RuCo2NiSi8 in Cm, [001] axis strained uniaxially by +1% | DFT-PBEsol | density of states within about 0.4 eV of the Fermi level 0.349 states/eV per atom | energy relative to the unstrained cell 0.624 meV/atom | uniaxial stress, positive in tension 1.492 GPa
HfWSi2O8 in C2/m | DFT-PBE | density of states within about 0.4 eV of the Fermi level 0.220 states/eV per atom